Computed values

Calculations on tetragonal VWPd in P4/nmm, no. 129 with PET-OMat-S (machine-learned potential) (remark: doubtful: the cell and its end members may not have kept one structure) yield a ΔE_mix vs. P4/nmm V2Pd and P4/nmm W2Pd of 58.19 meV atom⁻¹.

With vdW-DF2, we obtain for tetragonal V5W3Pd4 in I4mm, no. 107 (remark: doubtful: it includes the strain energy of another functional's geometry) a ΔE_mix vs. P4/nmm V2Pd and P4/nmm W2Pd of 24.98 meV atom⁻¹.